Simulation summary

When SrGa2 (P6/mmm) is calculated with r2SCAN meta-GGA, the r2SCAN electron-phonon resistivity at 300 K in the lowest-resistivity direction, including any SOC correction is 22.16 μΩ-cm.
We ran r2SCAN meta-GGA on Sc₅Se₄ (I4/m) (remark: the magnetic order is undecided) and found that its highest magnetic moment on any atom is 0.25 Bohr magnetons, its net magnetization is 0.00 T, its absolute spin polarisation at the Fermi level is 0.00 % and its energy gain of the FM state over the most stable alternative spin configuration is -2 meV per magnetic atom.
We ran r2SCAN meta-GGA on the (10-11) GaSiO₃ surface (P-31m) and found that its ionization potential (IP) is 7.20 eV.
When ordered AgGaTe₀.₅S₁.₅ (C2) is calculated with HSE06 hybrid DFT, the theoretical minimum direct band gap is 1.92 eV.
We ran r2SCAN meta-GGA on La₃HgO₂ (Immm) and found that its elastic shear modulus is 32 GPa and its Young's modulus (Y) is 84 GPa.
We ran r2SCANh on Ag₂CdO₄ (I4₁/amd) and found that its net spin moment is 0.00 μB/atom.
We ran r2SCAN meta-GGA on SrCoRuO₅ (P2₁/c) and found that its volume per atom is 12.2 Å^3/atom.
When BaMg₃Zn₂ (P6/mmm) (spin-orbit: if heavy) is calculated with phonons alone in r2SCAN, at 300 K, the phonon contribution to the electrical resistivity at 300 K at the r2SCAN level, with any spin-orbit coupling (SOC) correction included is 22.46 μΩ-cm and the electronic mean free path ℓ at T = 300 K from r²SCAN, with any spin–orbit coupling correction included is 6.1 nm.
When W₁₇O₄₇ (P2/m) is calculated with HSE06 hybrid DFT, the mass per unit volume is 7.54 g cm⁻³ and the energy relative to competing phases is -12 meV/atom.
When Y₄MgIr (F-43m) is calculated with time-dependent r2SCAN, the position of the main maximum of −Im(1/ε) in TD-DFT is 12.8 eV.
We ran anisotropic Eliashberg theory in r2SCAN on TiCuSi (Pnma) and found that its T_c (anisotropic Eliashberg, r2SCAN, any SOC correction included) is 0.0 K.
When ordered Mg₀.₁₂₅Zn₀.₈₇₅O (P3m1) is calculated with derived from AMSET without the carriers' screening of phonons (r2SCAN's bands fitted to HSE06's, with spin-orbit coupling), and from the phonons' Boltzmann equation (r2SCAN), the peak p-type ZT at 900 K with the lattice thermal conductivity scaled from 300 K is 0.073.
When MgAg₃Ga (P2₁/c) is calculated with r2SCAN meta-GGA, the theoretical bandgap energy is 0.00 eV.
We ran r2SCAN meta-GGA on KNb4O5F (P4/mmm) and found that its net spin moment is 0.00 μB/atom.
We ran r2SCAN+U on BaMnF4 (Cmc21) and found that its theoretical minimum direct band gap is 4.18 eV.
We ran full matrix elements in PBEsol, on HSE06's bands on stannite CuZn2GaSe4 (I-42m) and found that its electron mobility calculated with full electron–phonon matrix elements is 1200 cm2/V·s and its μ_p (full-matrix-element calculation) is 92 cm2/V·s.